Calculated properties

Calculations on ZrSnNi4 (F-43m) (at p = 2.5 GPa) with GGA-PBEsol yield a min. optical phonon freq. at Γ (imag. as negative) of 45.94 cm-1.
Calculations on ordered ZnS0.6Se0.2Te0.2 (R3m) with GGA-PBEsol (remark: without LO-TO splitting) yield a highest-frequency Γ mode without LO–TO splitting of 327 cm-1.
With LMBJ, we obtain for Ga3AlSb4 (P-43m) (at 8 GPa) a computed direct gap Eg,dir of 1.217 eV.
Calculations on RbZnAs (P63/mmc) with r2SCAN+D3(BJ) yield an atomic volume of 28 Å³ per atom.
With r2SCAN+rVV10, we obtain for Ni4PtAl5 (P4/mmm) a computed Eg of 0.0 eV.
With GGA-PBEsol, we obtain for ZrPt8 (I4/mmm) a density of states within about 0.4 eV of the Fermi energy of 0.831 states/eV per atom.
With PET-MAD-S 1.6 (machine-learned potential), we obtain for ordered Mg0.4Zn0.6Se (R3m) a C44 of 18.85 GPa, a Poisson's ratio (Voigt–Reuss–Hill average) of 0.310, a polycrystalline longitudinal sound velocity of 4.404 km s⁻¹, an isotropic aggregate VS of 2.309 km s⁻¹ and a θD^el of 266.1 K.
With r²SCAN, we obtain for BaAu3In (I4mm) a density of states within about 0.2 eV of the Fermi energy of 0.384 states/eV per atom.
With MACE-MPA-0+D3(BJ) (machine-learned potential), we obtain for NaGaSTe (Cc) (constrained to the AgGaSTe lattice) (remark: without LO-TO splitting) a highest-frequency Γ mode without LO–TO splitting of 349 cm-1.
With HSE, we obtain for Cd7S5Se2 (R3m) a computed Eg of 1.7 eV.
With BEEF-vdW, we obtain for Hf2GeSiO8 (C2/m) a computed direct gap Eg,dir of 1.649 eV.
With GGA-PBEsol, we obtain for Ti2AuC (R-3m) a formation energy of -0.7 eV per atom.
With HSE, we obtain for Na4InI5 (Immm) a min. optical phonon freq. at Γ (imag. as negative) of 27.34 cm-1.
Calculations on W3VC2Si2 (P3m1) with PET-OMat-S (machine-learned potential) yield a formation energy of -0.1 eV per atom.
Calculations on ZnAgIn (P4/nmm) with optB88-vdW yield a computed Eg of 0.0 eV.
With r²SCAN, we obtain for Mg3PtPd2 (P4/mmm) an atomic volume of 16 Å³ per atom.